formula  system  functional  result
gaseous BiMe3  -  PBE0-D3(BJ)  R(Bi-C), central atom-ligand 2.250 angstrom; IAO charge on the central Bi 0.73 e; net atomic charge of the central bismuth atom by Bader partitioning 0.95 e
gaseous BiPh2⁺  singlet, cation of: diphenylbismuth  ωB97X-D3(BJ)  distance from central Bi to ligand C 2.147 angstrom; carbon–bismuth–carbon angle 101 °
gaseous Bi(vinyl)  name: vinylbismuth  ωB97X-D3(BJ)  distance from central Bi to ligand C 2.201 angstrom
gaseous BiPh⁻  doublet, anion of: phenylbismuth  ωB97X-D3(BJ)  distance from central Bi to ligand C 2.264 angstrom
gaseous Bi(vinyl)3  -  PBE0-D3(BJ)  R(Bi-C), central atom-ligand 2.235 angstrom; IAO charge on the central Bi 0.72 e; net atomic charge of the central bismuth atom by Bader partitioning 1.01 e
gaseous BiMe2(NEt2)  -  PBE0-D3(BJ)  R(Bi-C), central atom-ligand 2.245 angstrom; R(Bi-N), central atom-ligand 2.179 angstrom; IAO charge on the central Bi 0.82 e; net atomic charge of the central bismuth atom by Bader partitioning 1.10 e
gaseous BiPh  name: phenylbismuth  ωB97X-D3(BJ)  distance from central Bi to ligand C 2.211 angstrom